Computed values

r2SCAN+rVV10 predicts that triclinic Mo2O2ICl7 (space group #1) (biaxially strained by -0.75% in the (100) plane) (remark: doubtful) has a hole mass (harmonic mean over directions) of 2.767 m_e.

r2SCAN predicts that cubic Sr2MnNbO6 (space group #225) (I4/mmm symmetry prior to optimization) has a reflectance at 589 nm of 8.745 %, an extinction coefficient at 589 nm of 0.045, a refractive index at 193 nm of 1.382 and an extinction coefficient at 193 nm of 1.052.

GFN1-xTB (tight binding) predicts that rhombohedral Pb7Se3Te4 (space group #166) (-1.6% axial strain in the [0001] direction) has an energy relative to the unstrained cell of 1.010 meV/atom and a uniaxial stress, positive in tension of -0.711 GPa.

N12-SX predicts that monoclinic C4H4N8O2 (space group #14) (P = 4.5 GPa) has a calculated band gap of 3.15 eV.

vdW-DF-C09 gives C6H22N2O6P2 (space group P21/c) (remark: doubtful: it includes the strain energy of another functional's geometry) a formation energy of -0.67 eV/atom.

HSE06 predicts that rhombohedral HgInSbSe (space group #160) has a calculated band gap of 0.00 eV.

PBEsol predicts that WRhCoCu (space group F-43m) has a lowest optical phonon at the zone centre (negative if imaginary) of 154.5 cm⁻¹.

HSE06 predicts that trigonal LuCu2As2 (space group #164) (remark: doubtful: it includes the strain energy of another functional's geometry) has a formation energy of -0.66 eV/atom.

LDA predicts that AuCu5P (space group P4/mmm) has a density of states within about 0.2 eV of the Fermi level of 0.366 states/eV per atom.

r2SCAN predicts that tetragonal Rb2MoOCl5 (space group #107) (biaxially strained by +1% in the (110) plane) (remark: doubtful) has a hole mass (harmonic mean over directions) of 2.349 m_e.

PET-OMat-S (machine-learned potential) gives orthorhombic Cu2PbSnSeTe3 (space group #40) a volume of 31.7 Å³/atom.

LDA gives tetragonal GeF2 (space group #129) a calculated smallest direct gap of 3.607 eV.

PBEsol+DMFT gives tetragonal RbTlCu2F6 (space group #97) (P = 4 GPa) a largest lasting moment of a d shell in the paramagnet of 0.957 μB and a largest instantaneous moment of a d shell of 0.979 μB.

DD-RSH-CAM gives triclinic C6H16Cu2N2O12 (space group #2) (P = 0.5 GPa) a calculated band gap of 1.45 eV.

r2SCAN predicts that MnGe2SeTe2 (space group I4/mmm) (remark: not the ground state) has a volume of 24.7 Å³/atom.

PBEsol+U gives Cd2CrAl3O8 (space group R-3m) (+3.38% shear strain between [11-20] and [0001]) a largest spin moment on one atom of 2.961 μB.